Crystal, Space group, Functional, Inverse screening length [Å⁻¹]
SbS2, C2/m, a fit to the RPA's screening (on r2SCAN's bands), 1.19
rhombohedral RbI2Cl, "R3m, No. 160", a fit to the RPA's screening (on r2SCAN's bands), 1.16
orthorhombic Na5PS4Cl2, "Amm2, No. 38", a fit to the RPA's screening (on r2SCAN's bands), 1.19
monoclinic indium telluride chloride, "P2_1/c, No. 14", a fit to the RPA's screening (on r2SCAN's bands), 1.17
orthorhombic Cs2Se3, "Cmc2_1, No. 36", a fit to the RPA's screening (on r2SCAN's bands), 1.14
monoclinic Pb2SnBr6, "C2/m, No. 12", a fit to the RPA's screening (on r2SCAN's bands), 1.16
tetragonal cadmium diarsenide, "I4_122, No. 98", a fit to the RPA's screening (on r2SCAN's bands), 1.21
orthorhombic Na2CdZnP2, "Pmmn, No. 59", a fit to the RPA's screening (on r2SCAN's bands), 1.14
CsGaSe2-mC16, -, a fit to the RPA's screening (on r2SCAN's bands), 1.16
Cs2AgYF6, Fm-3m, a fit to the RPA's screening (on r2SCAN's bands), 1.36
LiCd2Br2Cl3, P3m1, a fit to the RPA's screening (on r2SCAN's bands), 1.24
β-thallium(I) tellurite, -, a fit to the RPA's screening (on r2SCAN's bands), 1.24
monoclinic Rb2H2TeSe, "C2/m, No. 12", a fit to the RPA's screening (on r2SCAN's bands), 1.14
orthorhombic Na3AlP2, "Ibam, No. 72", a fit to the RPA's screening (on r2SCAN's bands), 1.09
orthorhombic tellurium(IV) oxide, "Fdd2, No. 43", a fit to the RPA's screening (on r2SCAN's bands), 1.31
CdCN2, R-3m, a fit to the RPA's screening (on r2SCAN's bands), 1.37
brucite magnesium dihydroxide, "P-3m1, No. 164", a fit to the RPA's screening (on r2SCAN's bands), 1.42
trigonal Cs3LiAg2Te3, "P3m1, No. 156", a fit to the RPA's screening (on r2SCAN's bands), 1.12
K3Ag2Cl5, Imm2, a fit to the RPA's screening (on r2SCAN's bands), 1.30
wurtzite beryllium sulphide, -, a fit to the RPA's screening (on r2SCAN's bands), 1.33
hexagonal LiCaP, "P6_3/mmc, No. 194", a fit to the RPA's screening (on r2SCAN's bands), 1.21
PbBi2O3(TeO3), Cmc21, a fit to the RPA's screening (on r2SCAN's bands), 1.31
rhombohedral RbSmSe2, "R-3m, No. 166", a fit to the RPA's screening (on r2SCAN's bands), 1.18
rhombohedral cadmium metastannate, -, a fit to the RPA's screening (on r2SCAN's bands), 1.42
In(H2PO2)3, R-3, a fit to the RPA's screening (on r2SCAN's bands), 1.33
orthorhombic NaH2S(SeH), "Pmc2_1, No. 26", a fit to the RPA's screening (on r2SCAN's bands), 1.12
rhombohedral HfSeS, "R3m, No. 160", a fit to the RPA's screening (on r2SCAN's bands), 1.28
tetragonal KLi2PS4, "I-42m, No. 121", a fit to the RPA's screening (on r2SCAN's bands), 1.23
tetragonal lithium tetrahydridoberyllate, "I-4, No. 82", a fit to the RPA's screening (on r2SCAN's bands), 1.16
rhombohedral Tl3BiF6, "R3, No. 146", a fit to the RPA's screening (on r2SCAN's bands), 1.23
orthorhombic BaGa2Se4, "Cccm, No. 66", a fit to the RPA's screening (on r2SCAN's bands), 1.19
monoclinic Zn2H3(BF4), "Cm, No. 8", a fit to the RPA's screening (on r2SCAN's bands), 1.29